Cu3Co [Pm-3m] was studied in MACE-MPA-0 (machine-learned potential), where its transverse speed of sound in a polycrystal equals 2.529 km/s and its elastic Debye temperature equals 371.4 K.

Within HSE06@PBE, Zn2Cd3MgS6 [P1] is found to have a calculated widest gap near the Fermi level of 2.500 eV and a calculated gap between filled and empty levels of 2.500 eV.

Within DFT (LDA), a neutral Ge-on-Si antisite (next to 3 C) in Si5C4Ge [Cm] (30-atom cell) is found to have a density of states within about 0.4 eV of the Fermi level of 0.084 states/eV per atom.

Within hybrid DFT (HSE06), the ordered Mg0.25Cd0.75O (0 1 0) surface [Amm2] (8.6 Å film) is found to have an electron affinity of 4.22 eV.

V_Ga⁰ in GaSBr [Pmmn] (24-atom cell, from the pure elements) was studied in PET-OMat-S+D3(BJ) (machine-learned potential), where its formation energy equals 3.16 eV.

Zn2Li2AsP [P-4m2] was studied in DFT (r2SCAN) (remark: doubtful: it includes the strain energy of another functional's geometry), where its energy of mixing from LiZnP and LiZnAs in the F-43m structure equals 4.706 meV/atom.

Within DFT (r2SCAN), Mn_Mo in MoNbN2 [P-6m2] (1 in 9) is found to have a lattice constant a of 2.938 Å, a lattice constant c of 5.534 Å, a mean distance from the doped site to its 6 nearest neighbours of 2.244 Å and a change in volume per atom of -0.024 %.

alpha-titanium [P6_3/mmc] was studied in PBE+rVV10L, where its density of states within about 0.4 eV of the Fermi level equals 1.263 states/eV per atom.